Relaxed structures from a DFT study of Ru(CO)4 adsorbed on Ru/Si-terminated CsCl-type RuSi(110) precovered with 14.4 Si per nm²

They can include metastable forms and reference structures, such as a clean host or a free molecule. Learned potentials proposed many of the starting structures, and made any amorphous part.

A slab (C4O4Ru33Si46), relaxed in rev-vdW-DF2 with the first 32 atoms held:
87
Lattice="10.1525 0 0 -3.3842 9.5719 0 0 0 25" pbc="T T F"
Ru 0.846 1.196 6
Si 3.384 1.196 6
Ru 5.922 1.196 6
Si 8.46 1.196 6
Si 0 3.59 6
Ru 2.538 3.59 6
Si 5.076 3.59 6
Ru 7.614 3.59 6
Ru -0.846 5.982 6
Si 1.692 5.982 6
Ru 4.23 5.982 6
Si 6.768 5.982 6
Si -1.692 8.375 6
Ru 0.846 8.375 6
Si 3.384 8.375 6
Ru 5.922 8.375 6
Si 0 0 8.072
Ru 2.538 0 8.072
Si 5.076 0 8.072
Ru 7.614 0 8.072
Ru -0.846 2.393 8.072
Si 1.692 2.393 8.072
Ru 4.23 2.393 8.072
Si 6.768 2.393 8.072
Si -1.692 4.786 8.072
Ru 0.846 4.786 8.072
Si 3.384 4.786 8.072
Ru 5.922 4.786 8.072
Ru -2.538 7.179 8.072
Si 0 7.179 8.072
Ru 2.538 7.179 8.072
Si 5.076 7.179 8.072
Si 3.361 1.183 10.131
Ru 2.559 3.583 10.147
Ru 7.599 3.589 10.138
Si 6.735 5.927 10.121
Ru -0.828 5.96 10.101
Si 1.732 6.007 10.142
Si -1.725 8.34 10.098
Ru 0.83 8.392 10.11
Ru 5.914 8.382 10.141
Ru 0.844 1.198 10.15
Ru 5.908 1.207 10.182
Si 8.489 1.23 10.175
Si 0.037 3.618 10.167
Si 5.061 3.558 10.211
Ru 4.242 5.988 10.192
Si 3.396 8.415 10.161
Ru 7.592 7.027 12.131
Si 0.029 7.134 12.063
Si -0.002 0.027 12.212
Si 5.053 0.002 12.152
Si 6.828 2.377 12.215
Ru -0.779 2.589 12.226
Si -1.686 4.807 12.168
Si 3.44 4.752 12.189
Ru 0.99 4.927 12.2
Si 4.977 7.287 12.167
Ru 2.579 7.366 12.226
Ru -0.99 9.397 12.209
Ru 7.751 0.146 12.257
Ru 4.035 2.205 12.313
Si 1.636 2.344 12.27
Ru 5.883 4.585 12.32
Si 6.198 6.684 14.053
Si -1.334 7.846 14.136
Si 3.577 0.294 14.28
Si 5.416 2.898 14.329
Si 2.262 4.91 14.426
Si 0.117 5.872 14.427
Si 2.27 8.683 14.444
Si 6.978 1.02 14.526
Si 0.35 2.107 14.488
Si -1.202 3.921 14.515
Si 3.695 6.751 14.519
Si 9.154 0.171 14.594
Si 2.987 2.565 14.646
Si 6.691 4.639 15.108
C 6.473 8.105 15.276
O -2.264 8.25 15.507
Ru 5.415 6.566 16.517
C 4.417 5.118 17.311
C 4.425 7.978 17.321
C 6.908 6.47 17.73
O 3.806 4.277 17.81
O 3.851 8.831 17.843
O 7.779 6.471 18.482

A slab (C4O4Ru33Si46), relaxed in rev-vdW-DF2 with the first 32 atoms held:
87
Lattice="10.1525 0 0 -3.3842 9.5719 0 0 0 25" pbc="T T F"
Ru 0.846 1.196 6
Si 3.384 1.196 6
Ru 5.922 1.196 6
Si 8.46 1.196 6
Si 0 3.59 6
Ru 2.538 3.59 6
Si 5.076 3.59 6
Ru 7.614 3.59 6
Ru -0.846 5.982 6
Si 1.692 5.982 6
Ru 4.23 5.982 6
Si 6.768 5.982 6
Si -1.692 8.375 6
Ru 0.846 8.375 6
Si 3.384 8.375 6
Ru 5.922 8.375 6
Si 0 0 8.072
Ru 2.538 0 8.072
Si 5.076 0 8.072
Ru 7.614 0 8.072
Ru -0.846 2.393 8.072
Si 1.692 2.393 8.072
Ru 4.23 2.393 8.072
Si 6.768 2.393 8.072
Si -1.692 4.786 8.072
Ru 0.846 4.786 8.072
Si 3.384 4.786 8.072
Ru 5.922 4.786 8.072
Ru -2.538 7.179 8.072
Si 0 7.179 8.072
Ru 2.538 7.179 8.072
Si 5.076 7.179 8.072
Ru 2.546 3.589 10.124
Si 5.097 3.62 10.129
Ru 7.611 3.585 10.116
Ru 4.229 5.985 10.14
Si 6.797 6.023 10.134
Ru 0.825 8.38 10.13
Ru 5.943 8.37 10.134
Si 8.427 1.144 10.163
Ru 0.856 1.192 10.157
Si 3.41 1.228 10.164
Ru 5.908 1.19 10.154
Si -0.021 3.537 10.154
Si 1.655 5.93 10.162
Ru -0.872 5.991 10.175
Si 3.355 8.325 10.15
Si -1.678 8.402 10.163
Si 0.022 0.048 12.206
Ru 9.148 2.254 12.202
Si 1.723 2.363 12.181
Si 6.734 2.426 12.156
Ru 4.302 2.568 12.232
Ru 0.775 4.592 12.201
Si -1.651 4.711 12.172
Si 3.411 4.823 12.2
Ru 6.025 4.923 12.181
Ru 2.373 7.039 12.192
Si 5.069 7.146 12.179
Si -0.06 7.233 12.166
Ru 4.153 9.38 12.191
Si 1.732 9.523 12.179
Ru 2.643 0.122 12.268
Ru -2.498 7.384 12.321
Si 7.491 5.84 14.235
Si 4.18 1.093 14.29
Si 6.445 0.308 14.413
Si -0.176 1.387 14.417
Si 7.775 2.24 14.444
Si -0.361 5.051 14.416
Si 3.269 6.119 14.425
Si 1.061 6.935 14.405
Si 1.205 3.311 14.454
Si 3.718 3.549 14.51
Si 6.104 3.978 14.483
Si 4.555 8.105 14.476
Si 6.95 8.455 14.601
Si -0.464 8.741 14.651
Ru -1.833 8.459 16.768
C -1.836 6.475 16.911
C 1.633 0.821 16.969
O 1.765 1.906 17.332
O -1.818 5.436 17.415
C 6.652 8.415 17.766
C -0.242 8.402 17.883
O 5.649 8.423 18.329
O 0.711 8.35 18.524

A slab (C4O4Ru33Si46), relaxed in rev-vdW-DF2 with the first 32 atoms held:
87
Lattice="10.1525 0 0 -3.3842 9.5719 0 0 0 25" pbc="T T F"
Ru 0.846 1.196 6
Si 3.384 1.196 6
Ru 5.922 1.196 6
Si 8.46 1.196 6
Si 0 3.59 6
Ru 2.538 3.59 6
Si 5.076 3.59 6
Ru 7.614 3.59 6
Ru -0.846 5.982 6
Si 1.692 5.982 6
Ru 4.23 5.982 6
Si 6.768 5.982 6
Si -1.692 8.375 6
Ru 0.846 8.375 6
Si 3.384 8.375 6
Ru 5.922 8.375 6
Si 0 0 8.072
Ru 2.538 0 8.072
Si 5.076 0 8.072
Ru 7.614 0 8.072
Ru -0.846 2.393 8.072
Si 1.692 2.393 8.072
Ru 4.23 2.393 8.072
Si 6.768 2.393 8.072
Si -1.692 4.786 8.072
Ru 0.846 4.786 8.072
Si 3.384 4.786 8.072
Ru 5.922 4.786 8.072
Ru -2.538 7.179 8.072
Si 0 7.179 8.072
Ru 2.538 7.179 8.072
Si 5.076 7.179 8.072
Si 3.401 1.21 10.082
Ru 7.592 3.589 10.149
Ru -0.852 5.979 10.134
Ru 4.221 5.989 10.148
Si 6.815 6.057 10.101
Si 3.377 8.327 10.137
Si -1.672 8.413 10.125
Ru 0.856 8.351 10.128
Ru 5.921 8.398 10.14
Ru 0.83 1.207 10.189
Ru 5.888 1.212 10.166
Si 8.439 1.171 10.196
Si -0.046 3.548 10.165
Ru 2.56 3.579 10.166
Si 5.091 3.626 10.159
Si 1.677 5.931 10.162
Si 0.015 7.123 12.134
Si 1.737 9.482 12.125
Ru 2.712 0.162 12.196
Si 6.76 2.311 12.185
Si 1.755 2.37 12.157
Ru 0.713 4.597 12.213
Si 8.458 4.734 12.185
Si 3.391 4.812 12.197
Ru 6.037 5.026 12.191
Si 5.15 7.216 12.168
Ru -2.393 7.386 12.213
Ru 4.113 9.396 12.218
Si 0.079 0.055 12.313
Ru 9.1 2.287 12.302
Ru 4.342 2.585 12.35
Ru 2.401 6.983 12.265
Si 5.387 3.818 14.058
Si 3.941 0.734 14.303
Si -0.83 8.344 14.279
Si 6.356 0.318 14.439
Si 0.912 3.109 14.361
Si 7.338 5.554 14.373
Si 4.573 8.172 14.433
Si -0.398 5.011 14.473
Si 1.064 6.838 14.462
Si -0.122 1.039 14.573
Si 7.92 2.018 14.637
Si 3.385 6.182 14.595
Si 7.023 7.903 14.585
Si 3.237 2.884 14.776
C 6.651 4.042 15.343
O 7.555 3.146 15.897
Ru 4.416 4.504 16.306
C 2.717 4.738 17.156
C 5.347 5.939 17.239
C 5.01 3.051 17.422
O 1.72 4.854 17.72
O 5.885 6.758 17.839
O 5.335 2.178 18.095

A slab (C4O4Ru33Si46), relaxed in rev-vdW-DF2 with the first 32 atoms held:
87
Lattice="10.1525 0 0 -3.3842 9.5719 0 0 0 25" pbc="T T F"
Ru 0.846 1.196 6
Si 3.384 1.196 6
Ru 5.922 1.196 6
Si 8.46 1.196 6
Si 0 3.59 6
Ru 2.538 3.59 6
Si 5.076 3.59 6
Ru 7.614 3.59 6
Ru -0.846 5.982 6
Si 1.692 5.982 6
Ru 4.23 5.982 6
Si 6.768 5.982 6
Si -1.692 8.375 6
Ru 0.846 8.375 6
Si 3.384 8.375 6
Ru 5.922 8.375 6
Si 0 0 8.072
Ru 2.538 0 8.072
Si 5.076 0 8.072
Ru 7.614 0 8.072
Ru -0.846 2.393 8.072
Si 1.692 2.393 8.072
Ru 4.23 2.393 8.072
Si 6.768 2.393 8.072
Si -1.692 4.786 8.072
Ru 0.846 4.786 8.072
Si 3.384 4.786 8.072
Ru 5.922 4.786 8.072
Ru -2.538 7.179 8.072
Si 0 7.179 8.072
Ru 2.538 7.179 8.072
Si 5.076 7.179 8.072
Si 3.372 1.183 10.118
Ru 5.913 1.21 10.132
Si 8.508 1.24 10.126
Ru 2.531 3.576 10.129
Si 5.048 3.55 10.139
Ru 7.61 3.598 10.117
Si 6.738 5.953 10.128
Si -1.717 8.349 10.146
Ru 0.822 8.402 10.144
Ru 0.874 1.154 10.171
Si 0.048 3.635 10.16
Ru -0.886 6.005 10.181
Si 1.739 6.006 10.15
Ru 4.217 5.978 10.169
Ru 5.938 8.334 10.153
Si 3.42 8.426 10.162
Ru 7.756 0.165 12.149
Si 6.818 2.377 12.149
Si 8.41 4.79 12.114
Si 0.182 7.139 12.091
Si 0.018 -0.001 12.181
Si 5.096 0.064 12.195
Ru 4.079 2.235 12.222
Ru -0.754 2.572 12.167
Ru 5.791 4.589 12.245
Si 3.401 4.738 12.193
Ru 0.995 4.913 12.207
Si 4.98 7.158 12.222
Ru 2.607 7.415 12.247
Si 1.676 2.315 12.278
Ru 7.34 6.985 12.395
Ru -0.981 9.329 12.351
Si -1.247 7.549 14.004
Si 5.554 3.104 14.252
Si -1.036 3.87 14.334
Si 9.016 0.308 14.418
Si 6.839 1.06 14.362
Si 7.085 5.136 14.421
Si 0.45 2.047 14.484
Si 3.199 2.583 14.541
Si 2.474 4.944 14.481
Si 0.307 5.769 14.472
Si 3.621 6.997 14.495
Si 2.038 8.748 14.541
Si 3.202 0.211 14.722
Si 5.97 7.567 14.662
C -1.728 7.949 15.771
O -1.17 9.061 16.165
Ru 7.102 6.591 16.622
C 5.57 5.504 17.14
O 4.639 4.918 17.482
C -1.688 5.541 17.531
C 6.723 7.946 17.923
O -0.859 4.923 18.037
O 6.482 8.775 18.684

A slab (C4O4Ru33Si46), relaxed in rev-vdW-DF2 with the first 32 atoms held:
87
Lattice="10.1525 0 0 -3.3842 9.5719 0 0 0 25" pbc="T T F"
Ru 0.846 1.196 6
Si 3.384 1.196 6
Ru 5.922 1.196 6
Si 8.46 1.196 6
Si 0 3.59 6
Ru 2.538 3.59 6
Si 5.076 3.59 6
Ru 7.614 3.59 6
Ru -0.846 5.982 6
Si 1.692 5.982 6
Ru 4.23 5.982 6
Si 6.768 5.982 6
Si -1.692 8.375 6
Ru 0.846 8.375 6
Si 3.384 8.375 6
Ru 5.922 8.375 6
Si 0 0 8.072
Ru 2.538 0 8.072
Si 5.076 0 8.072
Ru 7.614 0 8.072
Ru -0.846 2.393 8.072
Si 1.692 2.393 8.072
Ru 4.23 2.393 8.072
Si 6.768 2.393 8.072
Si -1.692 4.786 8.072
Ru 0.846 4.786 8.072
Si 3.384 4.786 8.072
Ru 5.922 4.786 8.072
Ru -2.538 7.179 8.072
Si 0 7.179 8.072
Ru 2.538 7.179 8.072
Si 5.076 7.179 8.072
Ru 0.869 1.199 10.144
Si 3.397 1.216 10.095
Si -0.032 3.537 10.14
Ru 7.596 3.598 10.119
Ru -0.865 5.99 10.143
Si 6.788 6.012 10.127
Si -1.681 8.404 10.126
Ru 0.839 8.386 10.128
Si 8.432 1.14 10.152
Ru 5.888 1.223 10.19
Ru 2.583 3.583 10.178
Si 5.084 3.616 10.153
Si 1.669 5.927 10.154
Ru 4.243 5.986 10.155
Si 3.368 8.323 10.165
Ru 5.936 8.381 10.154
Si 6.727 2.446 12.113
Si -0.019 7.176 12.106
Ru 2.675 0.211 12.218
Ru 9.147 2.251 12.16
Si 1.665 2.381 12.17
Ru 0.729 4.604 12.184
Si -1.669 4.741 12.156
Si 3.407 4.854 12.228
Ru 6.047 4.97 12.236
Ru 2.369 7.033 12.205
Si 5.104 7.176 12.189
Ru 4.144 9.399 12.231
Si 1.743 9.484 12.16
Si 0.046 0.046 12.258
Ru -2.417 7.381 12.283
Ru 4.325 2.65 12.498
Si 4.023 0.943 14.217
Si 7.812 1.981 14.308
Si 7.33 5.668 14.252
Si -0.855 8.458 14.27
Si 1.057 3.257 14.436
Si 5.981 3.524 14.406
Si -0.498 4.96 14.43
Si 0.883 6.846 14.418
Si 6.346 0.159 14.47
Si -0.118 1.21 14.47
Si 3.115 6.178 14.451
Si 4.537 8.02 14.464
Si 6.99 8.058 14.608
Si 3.352 3.799 14.686
C 3.951 1.438 16.241
Ru 4.78 3.372 16.624
O 3.486 0.634 16.993
C 5.284 5.198 17.031
O 5.522 6.263 17.405
C 6.273 2.518 17.535
C 3.369 3.46 17.939
O 7.169 1.977 18.015
O 2.498 3.526 18.687
